| formula | space group | method | result |
|---|---|---|---|
| tetragonal Sc4CoCu3 | P4/mmm | r2SCAN | total magnetic moment per atom 0.07 μB per atom |
| orthorhombic ordered Cd0.25Hg0.75Te | Amm2 | Stillinger-Weber (force field) | energy of mixing ΔE_mix (reference states: CdTe and HgTe, both in space group P42/mnm) -0.343 meV atom⁻¹ |